Calculated properties

Task: estimate the DFT-r2SCAN result for orthorhombic Ca5Al2P6 [Pbam] (at 600 K).
Answer: phonon thermal conductivity 2.3 W/m·K, isotopically pure κph 2.3 W/m·K, lattice thermal conductivity including grain-boundary scattering (100 nm grains) 1.9 W/m·K, phononic thermal diffusivity 1.3 mm²/s, heat capacity at constant volume (Cv) 1.83 MJ/(m³ K) and Cv-weighted anharmonic phonon linewidth as % of frequency 3.2

Task: estimate the DFT-r2SCAN result for PrP5 [P21/m] (at 300 K).
Answer: lattice thermal conductivity κL in the a direction 4.6 W/m·K, κL,b 7.7 W/m·K and LTC along the c-axis 6.7 W/m·K

Q: What does DFT-r2SCAN give for tetragonal PrZnSbO [P4/nmm] (at 300 K)?
A: The lattice thermal conductivity κL in the a direction is 4.4 W/m·K, the κL,b is 4.4 W/m·K and the LTC along the c-axis is 1.9 W/m·K.

Q: What does DFT-r2SCAN give for inverse spinel NiIn2S4 [Imma] (at 300 K)?
A: The phonon thermal conductivity is 7.3 W/m·K, the isotopically pure κph is 7.3 W/m·K, the lattice thermal conductivity including grain-boundary scattering (100 nm grains) is 3.2 W/m·K, the phononic thermal diffusivity is 4.0 mm²/s, the heat capacity at constant volume (Cv) is 1.81 MJ/(m³ K) and the Cv-weighted anharmonic phonon linewidth as % of frequency is 1.8.

Task: estimate the r2SCAN+rVV10 result for tetragonal Cd2SnGeAs4 [I-4] (at 600 K).
Answer: phonon thermal conductivity 3.0 W/m·K, isotopically pure κph 3.0 W/m·K, lattice thermal conductivity including grain-boundary scattering (100 nm grains) 1.6 W/m·K, phononic thermal diffusivity 1.9 mm²/s, heat capacity at constant volume (Cv) 1.55 MJ/(m³ K) and Cv-weighted anharmonic phonon linewidth as % of frequency 3.4

Task: estimate the DFT-r2SCAN result for α-BP3N6 (at 300 K).
Answer: lattice thermal conductivity κL in the a direction 83 W/m·K, κL,b 88 W/m·K and LTC along the c-axis 78 W/m·K

Q: What does DFT-r2SCAN give for hexagonal MgS [P63mc] (at 300 K)?
A: The phonon thermal conductivity is 29 W/m·K, the isotopically pure κph is 31 W/m·K, the lattice thermal conductivity including grain-boundary scattering (100 nm grains) is 16 W/m·K, the phononic thermal diffusivity is 18 mm²/s, the heat capacity at constant volume (Cv) is 1.60 MJ/(m³ K) and the Cv-weighted anharmonic phonon linewidth as % of frequency is 0.64.

Q: What does r2SCAN+rVV10 give for HfTeSe [C2/m] (at 300 K)?
A: The phonon thermal conductivity is 5.6 W/m·K, the isotopically pure κph is 5.6 W/m·K, the lattice thermal conductivity including grain-boundary scattering (100 nm grains) is 3.3 W/m·K, the phononic thermal diffusivity is 4.0 mm²/s, the heat capacity at constant volume (Cv) is 1.41 MJ/(m³ K) and the Cv-weighted anharmonic phonon linewidth as % of frequency is 1.3.